First-principles data

bare (110) face of RuAl, I atom (bonded to 2 Ru and Al of the surface) of reacted SiH2I2 (split into SiH (on Ru), H (on Ru), I (on Ru) and I (on Al and Ru)), coverage 1.00 per nm² by RPBE ΔSCF on r2SCAN+rVV10 geometries (remark: its lab check passed, but had no case like this; other products may be lower) -> I 3d5/2 core-electron binding energy (CEBE) from E$_F$ on a scale anchored to one measured line 619.59 eV
SiO$_2$(0001) (α-quartz, 9.7 geminal silanols/nm²), I atom (bonded to Hf; one of 4 alike) of intact adsorbed HfI4, coverage 0.70 per nm² by r2SCAN ΔSCF on r2SCAN+rVV10 geometries (remark: its lab check passed, but had no case like this) -> BE(I 3d5/2) relative to E$_{vac}$ of the surface prior to adsorption (single-line experimental calibration) 625.16 eV
amorphous HfO2 with 6.7 OH per nm², I atom (bonded to C, and to Hf of the surface) of intact adsorbed EtI, coverage 0.84 per nm² by r2SCAN ΔSCF on r2SCAN+rVV10 geometries (remark: its lab check passed, but had no case like this; one small patch, and a learned potential made the glass) -> BE(I 3d5/2) relative to E$_{vac}$ of the surface prior to adsorption (single-line experimental calibration) 625.38 eV
a-Al$_2$O$_3$ with OH coverage of 7.2 nm⁻², I atom (bonded to Si; accepting an H bond from O; one of 3 alike) of intact adsorbed SiI4, coverage 0.90 per nm² by r2SCAN ΔSCF on r2SCAN+rVV10 geometries (remark: its lab check passed, but had no case like this; one small patch, and a learned potential made the glass; the surface is metastable, as it has a lower form; at best metastable, as a reacted form is lower) -> BE(I 3d5/2) relative to E$_{vac}$ of the surface prior to adsorption (single-line experimental calibration) 624.42 eV